Compound & Symmetry & System & Theory & Calculated band gap [eV] & measured \\
\hline
Sn₂Co & Fm3̄m, No. 225 & - & HSE & 0.00 & - \\
EuGe2-type BaSi₂ & - & pressure: 2 GPa & GGA-PBEsol & 0.00 & BaSi2 (Pnma) at ambient pressure: band gap 1.3 eV \\